Computed values

We ran LAK on r2SCAN geometries on an O atom (neighbours Ga at 1.87 Å (which has 4 O), In at 2.15 Å (5 O), In at 2.19 Å (5 O); 2.86 Å from the defect) at an O vacancy (charge 0; the missing O was bonded to 3 In; nearest metals In at 1.8 Å, In at 2.3 Å, In at 2.3 Å, Ga at 3.6 Å and Zn at 3.6 Å) in InGaZnO4 in a low-density amorphous state at 5.53 g/cm³ (remark: such values missed their lab check; a learned potential made the glass; the sign means little, as η is near 1) and found that its ¹⁷O QCC (C_Q) is -3.88 MHz and its EFG asymmetry parameter η is 0.86.